Computed values

According to r2SCAN meta-GGA, a Ti-on-Mn substitution in Mn3CrHf2 (R-3m, rhombohedral) (1/12 substitution) (remark: doubtful) has a substitution energy E_sub of 0.31 eV.
According to r2SCAN meta-GGA, a Ga-on-Au substitution in In7Au2Ba3 (R-3m, rhombohedral) (16.7% Ga doping) has an electronic density of states near the Fermi level (within about 0.4 eV) of 0.433 states/eV per atom.
According to PET-OMAD-S (machine-learned potential), the (100) surface of AuSn (Pnma) (13.0 Å film) has a surface formation energy of 0.72 J m⁻².
At the r2SCAN meta-GGA level, a Be-on-Al substitution in AlGa3PAs3 (Pc, monoclinic) (1/4 substitution) shows a substitution energy E_sub of 0.99 eV.
According to r2SCAN meta-GGA, GaFeGe (Fddd, orthorhombic) has a cell length a of 4.809 Å, a cell length b of 8.564 Å, a c of 16.61 Å, a crystal density of 7.696 g cm⁻³, a mean NN distance of 2.493 Å and a minimum atomic pair distance r_min of 2.456 Å.
At the r2SCAN+rVV10+SOC level, the (110) surface of Pt2Nb (I4/mmm, tetragonal) (d_slab = 9.6 Å) shows a calculated bandgap energy of 0.00 eV.
According to BLYP, a neutral missing Pd atom (site 3 of 5) in ordered Ba0.5Ca0.5Pd5 (Pmmm, orthorhombic) (24-atom simulation cell, with respect to the elemental phases) (remark: doubtful: it includes the strain energy of another functional's geometry) has a defect formation enthalpy ΔHf of 0.26 eV.
At the HSE12s level, a neutral Rh vacancy in RhPt2B (Pmmn) (32-atom cell) shows an electronic density of states near the Fermi level (within about 0.4 eV) of 0.460 states/eV per atom.
At the PBEsol+SOC level, a neutral missing Br atom in TlGeSbBr6 (P312, trigonal) (27-atom simulation cell) shows a net μ_spin per cell of 0.990 Bohr magnetons, a largest on-site spin moment of 0.284 Bohr magnetons and a largest orbital moment magnitude on any atom of 0.024 Bohr magnetons.
According to r2SCAN meta-GGA, a neutral missing Ge atom (3-fold site) in SnGe6S3Te4 (Cm, monoclinic) (28-atom simulation cell, with respect to the elemental phases) (remark: doubtful: it includes the strain energy of another functional's geometry) has a defect formation enthalpy ΔHf of 0.07 eV.
At the DFT (PBEsol) level, a neutral Sb vacancy in BiSbTe (Pnma) (24-atom cell, from the pure elements) shows a defect formation enthalpy ΔHf of 1.08 eV.
At the r2SCAN meta-GGA level, a film with its surfaces parallel to the (110) planes of AgBSe2 (roughly 8 angstroms thick, using the ordered phase's crystallographic axes) shows a calculated min. direct gap of 1.882 eV.
According to DFT-LDA, a Mg-on-Fe substitution in L12 Pt3Fe (1/8 substitution) (remark: not the ground state) has an electronic density of states near the Fermi level (within about 0.4 eV) of 1.020 states/eV per atom, a spin polarization ratio near the Fermi energy of -32.55 %, a net μ_spin per cell of 28.94 Bohr magnetons and a largest on-site spin moment of 3.155 Bohr magnetons.
At the MS-PBEl level, a neutral missing Pd atom in Sn4PdPtCa2 (Amm2, orthorhombic) (32-atom simulation cell) shows an electronic density of states near the Fermi level (within about 0.4 eV) of 0.357 states/eV per atom.
At the r2SCAN meta-GGA level, a (001) film of YbPdZn (about 8 Å thick, with La for the outermost Yb) shows an E_vac − EF of 2.58 eV.
According to r2SCAN meta-GGA, neutral Li at an interstitial site in M-carbon (C) (32-atom simulation cell, with respect to the elemental phases) (remark: doubtful: it includes the strain energy of another functional's geometry) has a defect formation enthalpy ΔHf of 4.74 eV.